Simulation summary

DFT (r2SCAN) predicts that RaMnPoO6 [P312] has an electron density of states mass of 0.93 m_e, an effective density of conduction states at 300 K of 2.3e+19 per cm³, a distance to the next conduction band of its spin of 0.64 eV, a hole mass of 23 m_e, a hole density of states mass of 16 m_e and an effective density of valence states at 300 K of 1.6e+21 per cm³.
r²SCAN+U gives Ni₃OF₅ [Pmn2₁] a volume of 11.0 Å³/atom.
hybrid DFT (HSE06) gives Ra₃TiNb₂O₉ [C2/m] a calculated band gap of 0.00 eV.
DFT (r2SCAN) gives YZrCu₂Ga₂ [P6̄m2] a mean interband ε2 from 800 to 2500 nm of 32.
DFT (r2SCAN) predicts that AgNb3O8 [Ibam] has a distance to the next valence band of 0.03 eV.
DFT (r2SCAN) predicts that FePd₆Cu₅ [Cmmm] has a mean Bader charge (Fe) of 0.85 e, a mean Bader charge (Pd) of -0.33 e and a mean Bader charge (Cu) of 0.23 e.
DFT (r2SCAN) predicts that ordered In₀.₃₇₅Ga₀.₆₂₅ [P4/mmm] has a unscreened plasma energy of free electrons of 10.21 eV, a least unscreened plasma energy over polarisations of 9.60 eV, a lowest plasmon of 12.41 eV, a plasmonic quality −ε1/ε2 at 633 nm of 3.6, a sunlight absorbed by an opaque piece of 7 % and a daylight through a 10 nm film of 11 %.
DFT (r2SCAN) gives Ba2RhIrIn4 [Amm2] a mean Bader charge (Ba) of 1.20 e, a mean Bader charge (Rh) of -1.10 e, a mean Bader charge (Ir) of -1.42 e and a mean Bader charge (In) of 0.03 e.
DFT (r2SCAN) predicts that Pd₁₄SnTe [P4/mmm] has an electrons per atom (filled shells, Pd 4d) of 9.3, a band centre from the Fermi level (filled shells, Pd 4d) of -2.54 eV, an electrons per atom (filled shells, Sn 5s) of 1.3, a band centre from the Fermi level (filled shells, Sn 5s) of -8.30 eV, an electrons per atom (filled shells, Sn 5p) of 2.4 and a band centre from the Fermi level (filled shells, Sn 5p) of -4.26 eV.
r²SCAN+rVV10 gives CsBaMnS₄ [P2₁/m] a nearest neighbours (Mn–S) of 2.08 Å, a nearest neighbours (Ba–S) of 3.14 Å and a nearest neighbours (Cs–S) of 3.47 Å.
DFT (r2SCAN) gives Ba₂SrSi₆ [P6/mmm] a states at the Fermi level of 0.57 per eV per atom.
r²SCAN+rVV10 shifted to the HSE06 gap gives MgIBr [C2/m] a refractive index at 589 nm (at 10° from a) of 1.99, a refractive index at 589 nm (at 14° from c) of 2.01 and a refractive index at 589 nm (along b) of 2.03.
DFT (r2SCAN) gives ordered TaW₀.₅Mo₁.₅ [Cmmm] a volume of 16.3 Å³/atom.
DFT (r2SCAN) predicts that Cu₃S₂ [Cm] has a reflectance (450 nm) of 16 %, a reflectance (550 nm) of 17 %, a reflectance (633 nm) of 10 % and a reflectance (650 nm) of 8 %.
DFT (r2SCAN) gives Nd2W2O7(TeO3)2 [P-1] a bulk modulus of 72 GPa.
r²SCAN+rVV10 gives C₅H₄N₄O [P2₁/c] a field gradient Vzz (O) of 25.6 ×10²¹ V/m², a field gradient's asymmetry (O) of 0.61, a quadrupole coupling size (O) of 15.8 MHz and a highest NQR line (O) of 4.46 MHz.
DFT (r2SCAN) predicts that Sc5ZrIn3 [P63/mcm] has a magnetic moment of 0.17 μB/atom.
DFT (r2SCAN) predicts that MgPt₉Al₂ [P4/mmm] has an absorption of a small sphere in water (400 to 700 nm) of 11 μm²/μm³ and an absorption of a small sphere in water (700 to 1350 nm) of 4.9 μm²/μm³.
DFT (r2SCAN) predicts that Mo₂NiP₃ [C2/m] has a nearest neighbours (Ni–P) of 2.25 Å and a nearest neighbours (Mo–P) of 2.40 Å.
DFT (r2SCAN) predicts that La₂NiGa₇ [P4̄m2] has a mean Bader basin volume (La) of 22.7 Å³, a mean Bader basin volume (Ni) of 16.8 Å³ and a mean Bader basin volume (Ga) of 18.8 Å³.
DFT (r2SCAN) gives MgPd₄Au₄ [I4/mmm] a nearest neighbours (Au–Au) of 2.81 Å and a nearest neighbours (Mg–Pd) of 2.81 Å.
DFT (r2SCAN) predicts that PrFe2Ge2 [I4/mmm] (remark: 4f moments left out) has a log moment slope with log volume of 0.61 and a hydrostatic bulk modulus of 104 GPa.
r²SCAN+rVV10 gives C₂₂H₃₂N₂O₁₁ [P1] a bulk over shear modulus of 2.52, a longitudinal sound speed of 3.90 km/s, a transverse sound speed of 1.99 km/s, a mean sound speed of 2.23 km/s, a Debye temperature of 323 K and a minimum lattice thermal conductivity of 1.0 W/(m K).
DFT (r2SCAN) gives Sc₃CoRu₂Ga₃ [P6̄2m] a magnetisation of 0.035 T and a spin polarisation at Fermi level of 7 %.